Na3VBr6 (C2), (100) surface, 10.1 Å film by r²SCAN (remark: doubtful: the cells may differ in a second way, such as a distortion that only some of them made, so their differences needn't come from the stated change) -> distance between the top and bottom atomic planes of the slab 11.23 angstrom
Cd<sub>6</sub>S<sub>5</sub>Se (R3, rhombohedral) by M06-2X -> calculated widest band gap in the vicinity of the Fermi level 4.360 eV, calculated electronic gap between occupied and empty levels 4.360 eV
Rb<sub>2</sub>OsF<sub>2</sub>Br<sub>4</sub> (C2/m, monoclinic) by MS-PBEl -> largest local spin magnetic moment μ<sub>spin</sub> 1.610 Bohr magnetons
Y<sub>2</sub>HfP<sub>3</sub> (P-3m1, trigonal), V<sub>Y</sub><sup>0</sup>, calculated in a cell of 24 atoms by r²SCAN -> electronic DOS in a window of about ±0.4 eV centered on the Fermi energy 0.191 states/eV per atom
BaLa<sub>3</sub> (R-3m, rhombohedral), (10-10) surface, 10.8-Å-thick slab by PBEsol -> surface energy γ 0.7 J/m²
Cs2HgSnTe4 (I-42m), Au substituting for Hg, 1 in 4 by r²SCAN -> unit-cell parameter a 9.202 angstrom, c-axis lattice parameter 7.649 angstrom, average nearest-neighbor distance at the 4-coordinate dopant site 2.799 angstrom, volume change per atom -0.476 %
DyTi2Ga4 (I4/mmm), neutral Ti vacancy, 28-atom cell by MGGAC -> electronic DOS in a window of about ±0.4 eV centered on the Fermi energy 0.835 states/eV per atom, spin polarisation of the electronic states near the Fermi level -31.07 %, largest local spin magnetic moment μ<sub>spin</sub> 4.823 Bohr magnetons
CaMgSi2P4 (I-4), (100) surface, 12.6 Å film by optB88-vdW -> IP 5.6 eV
Rb2AgRhCl6 (Fm-3m), (110) surface, 7.0 Å film by r²SCAN -> calculated energy band gap 1.0 eV
Cu2Ge3O8 (C2/m) by HSE06 (remark: not the ground state) -> magnetic moment per atom 0.2 Bohr magnetons per atom
Hf<sub>4</sub>NiSi (P4/mcc, tetragonal), Si<sub>Ni</sub><sup>0</sup>, calculated in a cell of 24 atoms by HISS -> electronic DOS in a window of about ±0.4 eV centered on the Fermi energy 0.610 states/eV per atom
Mg<sub>2</sub>FeGa<sub>3</sub> (P6<sub>3</sub>/mmc, hexagonal), Ga<sub>Fe</sub><sup>0</sup>, 36-atom supercell, elemental reference states by HSE06 (remark: doubtful: it includes the strain energy of another functional's geometry) -> E<sub>form</sub> 0.2 eV
LiAcSbH (P3m1), neutral O interstitial, 32-atom cell, from the pure elements by HSE06 (remark: doubtful: it includes the strain energy of another functional's geometry) -> E<sub>form</sub> -3.2 eV
Ag<sub>3</sub>Sn (P6<sub>3</sub>/mmc, hexagonal) by r²SCAN -> volumetric mass density 9.726 g/cm³, average bond length from Sn to its 12 closest atoms 3.000 angstrom; vs expt.: Ag3Sn (Cu3Ti type (oP8), Pmmn): density 9.93 g/cm³
ZnHg<sub>3</sub>Ge<sub>2</sub>Te<sub>8</sub> (C2, monoclinic) by r²SCAN -> V/N 33 Å3/atom
MgPbSe<sub>2</sub> (C2/m, monoclinic) by HSE12 -> calculated minimum direct energy gap 1.914 eV